formula & space group & system & theory & result \\
\hline
gamma-silicon nitride & #227 & gap: HSE06, wavelength: 589, thickness: 500 & r2SCAN with independent particles and HSE06's gap, at 589 nm & refractive index at 589 nm, if that lies below the direct gap 2.19; birefringence at 589 nm, if that lies below the direct gap 0.000 \\
ZrSnS4 & #164 & gap: HSE06, wavelength: 589, thickness: 500 & r2SCAN+rVV10 with independent particles and HSE06's gap, at 589 nm & refractive index at 589 nm, if that lies below the direct gap 3.11; birefringence at 589 nm, if that lies below the direct gap 0.354 \\
Na3VOS3 & #36 & gap: HSE06, wavelength: 589, thickness: 500 & r2SCAN+rVV10 with independent particles and HSE06's gap, at 589 nm & refractive index at 589 nm, if that lies below the direct gap 2.33; birefringence at 589 nm, if that lies below the direct gap 0.414 \\
Ba2CdI3Br3 & #157 & gap: HSE06, wavelength: 589, thickness: 500 & r2SCAN+rVV10 with independent particles and HSE06's gap, at 589 nm & refractive index at 589 nm, if that lies below the direct gap 2.18; birefringence at 589 nm, if that lies below the direct gap 0.102 \\
LiNbF6 & Fm-3m & gap: own, wavelength: 589, thickness: 500 & r2SCAN with independent particles and r2SCAN's gap, at 589 nm & refractive index at 589 nm, if that lies below the direct gap 1.56; birefringence at 589 nm, if that lies below the direct gap 0.000 \\
NaZn3GaO5 & #1 & gap: HSE06, wavelength: 589, thickness: 500 & r2SCAN with independent particles and HSE06's gap, at 589 nm & refractive index at 589 nm, if that lies below the direct gap 1.89; birefringence at 589 nm, if that lies below the direct gap 0.005 \\
MgCdGeSe4 & #62 & gap: G0W0, wavelength: 589, thickness: 500 & r2SCAN with independent particles and G0W0's gap, at 589 nm & refractive index at 589 nm, if that lies below the direct gap 2.72; birefringence at 589 nm, if that lies below the direct gap 0.168 \\
Li11Ta3O9F4 & #8 & - & r2SCAN+rVV10 with independent particles and HSE06's gap, at 589 nm & refractive index at 589 nm, if that lies below the direct gap 2.07 \\
Ca3AsCl3 & Pm-3m & gap: G0W0, wavelength: 589, thickness: 500 & r2SCAN with independent particles and G0W0's gap, at 589 nm & refractive index at 589 nm, if that lies below the direct gap 1.97; birefringence at 589 nm, if that lies below the direct gap 0.000 \\
Rb3BN2 & #15 & gap: HSE06, wavelength: 589, thickness: 500 & r2SCAN with independent particles and HSE06's gap, at 589 nm & refractive index at 589 nm, if that lies below the direct gap 1.90; birefringence at 589 nm, if that lies below the direct gap 0.188 \\
KAg2PS4 & #121 & gap: HSE06, wavelength: 589, thickness: 500 & r2SCAN with independent particles and HSE06's gap, at 589 nm & refractive index at 589 nm, if that lies below the direct gap 2.42; birefringence at 589 nm, if that lies below the direct gap 0.150 \\
Li3AgS2 & #72 & gap: HSE06, wavelength: 589, thickness: 500 & r2SCAN+rVV10 with independent particles and HSE06's gap, at 589 nm & refractive index at 589 nm, if that lies below the direct gap 2.28; birefringence at 589 nm, if that lies below the direct gap 0.025 \\
Cs2SCl5 & #123 & gap: G0W0, wavelength: 589, thickness: 500 & r2SCAN+rVV10 with independent particles and G0W0's gap, at 589 nm & refractive index at 589 nm, if that lies below the direct gap 2.28; birefringence at 589 nm, if that lies below the direct gap 0.729 \\
(NH4)3Si4H8Cl3 & #3 & gap: HSE06, wavelength: 589, thickness: 500 & r2SCAN+rVV10 with independent particles and HSE06's gap, at 589 nm & refractive index at 589 nm, if that lies below the direct gap 1.89; birefringence at 589 nm, if that lies below the direct gap 0.298 \\
SrBr2O4 & #70 & gap: HSE06, wavelength: 589, thickness: 500 & r2SCAN with independent particles and HSE06's gap, at 589 nm & refractive index at 589 nm, if that lies below the direct gap 1.97; birefringence at 589 nm, if that lies below the direct gap 0.495 \\
KAlH2F2 & #123 & gap: HSE06, wavelength: 589, thickness: 500 & r2SCAN+rVV10 with independent particles and HSE06's gap, at 589 nm & refractive index at 589 nm, if that lies below the direct gap 1.53; birefringence at 589 nm, if that lies below the direct gap 0.035 \\